DFT results

Calculations on HfTiTe3 in P21/m, no. 11 with HSE12 yield a theoretical band gap of 0.00 eV.
Calculations on LaPtGe2 in Cmcm, no. 63 with GGA-PBEsol yield a theoretical band gap of 0.00 eV.
With LDA, we obtain for wurtzite MgO in P63mc, no. 186 a theoretical band gap of 3.44 eV. In the lab, MgO (rock salt, Fm-3m) shows a band gap of 7.7 eV.
With LDA, we obtain for La2Au8InAg in P-4m2, no. 115 (1:1 superlattice) a theoretical band gap of 0.00 eV.
With MS-PBEl, we obtain for Ba2HgSn in P4/mmm, no. 123 a theoretical band gap of 0.00 eV.
Calculations on WFePt2 in P4/mmm, no. 123 with LDA yield a theoretical band gap of 0.00 eV.
With GFN1-xTB (tight binding), we obtain for 3R-WSe2 (remark: doubtful: it relaxed to a cell whose proportions differ from the given one's by over 8%) a theoretical band gap of 1.32 eV. When WSe2 (2H) is measured, the band gap is 1.2 eV (indirect, bulk).
Calculations on V6MoFe in Pm-3, no. 200 with r²SCAN yield a theoretical band gap of 0.00 eV.